cubic zinc hafnium fluoride (ZnHfF6) (Fm-3m, #225) by PBE0 → magnetic moment 0.00 μB/atom
orthorhombic Li2GeSe3 (Amm2, #38) by r²SCAN → calculated energy gap 0.93 eV
tetragonal sodium iridium boride (Na3IrB) (P4/nmm, #129) by r²SCAN → G 18 GPa, modulus of elasticity in tension 43 GPa
Mo2O3 (Pbcn) by r2SCAN+U → formation enthalpy -1.91 eV per atom
monoclinic lithium nickel iron oxide (Li2NiFeO4) (P2/m, #10) by r2SCAN+U → G 77 GPa, modulus of elasticity in tension 192 GPa
hexagonal intermetallic Nb2IrAl3 (P63/mmc, #194), gap: HSE06 by PBEsol, with independent particles → thickness giving an optical density (OD) of 3 at a wavelength of 193 nm 51 nm, optical constant n of the film at a wavelength of 193 nm 1.90, 193 nm k value of the film 2.07
rhombohedral Y4Rh3PtSbTe3 (R3m, #160), temperature: 600, bands: hse06, carriers: holes, doping: 19 by phonons at Γ and the response to a field (r2SCAN+rVV10) → ε_static as supplied to AMSET 20.3, effective energy of the polar optical phonons 22 meV
monoclinic Y4ZrRuRhN (C2, #5), (110) surface plane by GGA-PBEsol → surface energy γ 1.36 J/m^2
rhombohedral Mg2HfTi2C2O3 (R-3m, #166), (10-17) surface plane by r²SCAN → surface energy γ 1.67 J/m^2
tetragonal Mg3CdPo4 (I-42m, #121) by r2SCAN+rVV10 → G 11 GPa, modulus of elasticity in tension 30 GPa
Nb4SnTe (P4mm) by r2SCAN with the coupling to phonons → linear specific heat coefficient at the r2SCAN level 18.12 mJ/(mol K²)
CuBe2AlO4 (P-3m1), temperature: 300 by Boltzmann equation in r2SCAN+U → average κ_lat (r2SCAN+U, 300 K) 84.9 W/(m K), minimum over directions of the lattice thermal conductivity κ_l at 300 K from Boltzmann transport using r2SCAN with a Hubbard U correction 51.14 W/(m K), ratio of κ_ph along the most conductive direction to that along the least conductive (300 K, Boltzmann equation, r²SCAN+U) 1.99, mean relative phonon linewidth at 300 K (BTE, r2SCAN+U) 0.56 %, κ_C/(κ_P + κ_C) at T = 300 K (r2SCAN+U phonon BTE) 0.38 %
gamma-magnesium orthogermanate, wavelength: 589 by HSE06 with independent particles → linear absorption coefficient at a wavelength of 589 nm from HSE06 hybrid-functional bands 0 per μm, independent-particle optical dielectric constant from the HSE06 band structure 2.97, Abbe number from the HSE06 band structure 56.7
Hg2Be3Se3 (Pmm2) by r2SCAN+rVV10 → magnetic moment 0.00 μB/atom
orthorhombic barium tin sulfide (Ba3SnS) (Pnma, #62) by r2SCAN+rVV10 → volumetric mass density 4.52 g cm⁻³, E_compound − E_competing phases 39 meV atom⁻¹, cohesive energy 4.06 eV per atom
orthorhombic CaSbS2F (Pca21, #29) by DD-r2SCANH with spin-orbit coupling → calculated energy gap 1.52 eV